Calculated properties

Calculations on Si₃H₈ on the CO-modified CoSi₂(111) slab (silicon termination, initial CO surface density 3.6 per nm²) (A = 1.12 nm²) with RPBE//rev-vdW-DF2 (remark: the same calculation in rev-vdW-DF2 missed its lab check on clean surfaces) yield an adsorption energy, with more negative values meaning stronger binding of 0.38 eV and a ΔΔE_ads vs. clean surface (positive = weaker binding) of 0.09 eV.

With vdW-DF2, we obtain for AlEt3 adsorbed on W(110), with half a layer of O in threefold hollows (2×1) (coverage 0.88 per nm², intact) (remark: not checked against measurements; counts from the monomer, though the vapour can be largely dimers; at best metastable, as a reacted form is lower in r2SCAN+rVV10) an E_ad (negative values indicate attraction to the surface) of -1.02 eV.

Calculations on MoOF4 adsorbed on Mo(110) precovered with 14.3 Al per nm² (1.12 nm² cell) with RPBE//rev-vdW-DF2 (remark: the same calculation in rev-vdW-DF2 missed its lab check on clean surfaces; an adsorbed state may be short-lived; it may split as it lands) yield an adsorption energy, with more negative values meaning stronger binding of -1.93 eV and a ΔΔE_ads vs. clean surface (positive = weaker binding) of 0.08 eV.

With r²SCAN+rVV10//rev-vdW-DF2, we obtain for (CH₃)₂NNH₂ adsorbed on Ir(111) with a precoverage of 7.8 CO nm⁻² (A = 1.03 nm²) (remark: the same calculation in rev-vdW-DF2 missed its lab check on clean surfaces; the layer rearranges into a higher form than its reference, and a lower one may exist) an adsorption energy, with more negative values meaning stronger binding of -1.57 eV and a ΔΔE_ads vs. clean surface (positive = weaker binding) of 0.62 eV.

With RPBE//rev-vdW-DF2, we obtain for atomic iodine bound to Rh(111) in the presence of 1.9 preadsorbed acac ligands per nm² (1.57 nm² cell, acac: acetylacetonate) (remark: the same calculation in rev-vdW-DF2 missed its lab check on clean surfaces) an adsorption energy, with more negative values meaning stronger binding of -2.39 eV.

Calculations on HCHO adsorbed on Ru(0001) precovered with 1.9 (Cp) per nm² (1.59 nm² cell) with optB88-vdW//rev-vdW-DF2 (remark: the same calculation in rev-vdW-DF2 missed its lab check on clean surfaces) yield an adsorption energy, with more negative values meaning stronger binding of -1.31 eV.

With rev-vdW-DF2, we obtain for AlClI₂/NiAl(100) (Al-terminated) (remark: this method missed its lab check; some starts fell apart, so it may be short-lived) an adsorption energy, with more negative values meaning stronger binding of -3.05 eV and an E_form using solid Al and HCl, HI and H₂ gases as references of -5.85 eV.

Calculations on SiMe3(NMe2) adsorbed on GaN(10-10), with one NH2 on each top Ga and one H on each top N (1.01 intact molecules per nm²) with r²SCAN+rVV10 (remark: not checked against measurements) yield an E_ad (negative values indicate attraction to the surface) of -0.62 eV.

Calculations on AlH(CH₃)F* on Al/Ru-terminated RuAl(110) with r²SCAN+rVV10//rev-vdW-DF2 (remark: the same calculation in rev-vdW-DF2 missed its lab check; some starts fell apart, so it may be short-lived; the slab's lower magnetic state isn't used) yield an adsorption energy, with more negative values meaning stronger binding of -3.13 eV and an E_form using solid Al and CH₄, HF and H₂ gases as references of -3.30 eV.

With r²SCAN+rVV10, we obtain for HNMe2 adsorbed on β-Si3N4(0001) with 6.0 Si-H and 6.0 NH per nm² (0.67 intact molecules per nm²) (remark: not checked against measurements) an E_ad (negative values indicate attraction to the surface) of -0.50 eV.